Calculated properties

Formula & Case & Theory & Remark & ΔE from the pre-impact slab and free projectile to the relaxed slab and everything that left it, at rest [eV] \\
\hline
initially bare Si(100), with buckled dimers (p(2×2)), after adding 13.5 F per nm² & one impact of a neutral 25 eV Xe atom, incident along the normal, aimed at a point 0.1 Å from the highest Si atom, on a line that passes 1.30 Å from F 0.8 Å above the top and 1.50 Å from F 0.6 Å above the top, slab at 0 K & r²SCAN+rVV10 on r²SCAN geometries & not checked against measurements; the slab is thin for this impact; one trajectory, not a mean & 5.36 \\
fluorinated (-111)-oriented surface of monoclinic-phase HfO$_{2}$ with fluorine at 18.3 atoms per square nanometre & one impact of a neutral 25 eV Kr atom, incident along the normal, on a line that passes 1.14 Å from F 1.0 Å above the top and 1.30 Å from Hf 0.5 Å below the top, slab at 0 K & RPBE on r²SCAN geometries & not checked against measurements; one trajectory, not a mean; too near zero to tell its sign & -0.21 \\